Hg2ZnTe3 (P3m1), (11-20) surface, 9.0 Å film by HSE12s -> electron affinity (EA) 3.89 eV
Bi2Sb2Ga2Te9 (C2/m), sheet, 1 layer by DFT-HSE06 (remark: doubtful: this k-mesh is coarse for a metal) -> electron affinity (EA) 4.44 eV
(110)-oriented ordered Mg0.5Hg0.5Se surface (I-42d, no. 122), 8.5 Å film by DFT-HSE06 -> electron affinity (EA) 4.04 eV
(100)-oriented ordered CuIn0.5Ga0.5SeTe surface (C2, no. 5), 11.8 Å film by PBEsol+D3 -> electron affinity (EA) 3.72 eV
GeInS3, 2D form by TM -> electron affinity (EA) 4.24 eV
(110)-oriented CrMg2N4Sr surface (Pmn2_1, no. 31), 8.8 Å film by DFT-r2SCAN -> electron affinity (EA) 0.94 eV
(010)-oriented Ag2SiTe3 surface (P2_1/c, no. 14), 3.6 Å film by WC -> electron affinity (EA) 3.80 eV
(11-20)-oriented As2Li3Y surface (P-3m1, no. 164), 12.6 Å film by DFT (LDA) -> electron affinity (EA) 3.46 eV
(110)-oriented AlLaLu2O6 surface (Pmn2_1, no. 31), 9.3 Å film by HISS -> electron affinity (EA) 1.35 eV
Mg2SeTe (P4/mmm), (110) surface, 11.4 Å film by DFT-PBEsol -> electron affinity (EA) 4.09 eV
(100)-oriented In2Sb4SnZn surface (I-42m, no. 121), 6.4 Å film by DFT-r2SCAN -> electron affinity (EA) 4.73 eV
(101)-oriented Ba3In2O4S2 surface (I4/mmm, no. 139), 8.4 Å film by DFT-HSE06 -> electron affinity (EA) 3.57 eV
(001)-oriented AgBaF5 surface (P-1, no. 2), 7.6 Å film by DFT-PBEsol -> electron affinity (EA) 6.90 eV
lanthanum oxide bromide (LaOBr), thin (101)-oriented layer, about 14 Å thick, with Y for the outermost La by DFT-PBEsol -> electron affinity (EA) 1.46 eV
PtSSe3Zr (Cm, no. 8), 2D form, 1 layer by r2SCAN+D3(BJ) (remark: doubtful) -> electron affinity (EA) 4.83 eV
(11-20)-oriented ordered Cd0.4Zn0.6S0.6Se0.4 surface (R3m, no. 160), 8.0 Å film by DFT (LDA) -> electron affinity (EA) 4.27 eV
(110)-oriented AsCuZn surface (F-43m, no. 216), 4.1 Å film by DFT-HSE06 (remark: doubtful: this k-mesh is coarse for a metal) -> electron affinity (EA) 3.26 eV
PtS4Se2Sn2, neutral tin-site vacancy (V(Sn)) (next to 3 S and 3 Se) in a sheet, 27-atom cell by SCAN+rVV10 (remark: doubtful) -> electron affinity (EA) 5.34 eV
ordered HfS1.75Se0.25 (Cm, no. 8), 2D form, 1 layer by rev-vdW-DF2 -> electron affinity (EA) 5.25 eV
titanium(II) chloride (TiCl2) (C2/m, no. 12), 2D form, 1 layer by HSEsol -> electron affinity (EA) 4.24 eV
(100)-oriented AuBaNiP surface (P4/nmm, no. 129), 3.9 Å film by HISS -> electron affinity (EA) 4.14 eV
In2Ga2P3As, (11-20) film, about 10 Å thick (on the ordered crystal's own axes) by DFT-r2SCAN -> electron affinity (EA) 3.73 eV
CdGa2GeO6 (C2/c), (001) surface, 5.2 Å film by DFT-r2SCAN -> electron affinity (EA) 4.85 eV
Ge6SnSe8, sheet by DFT-PBEsol -> electron affinity (EA) 4.76 eV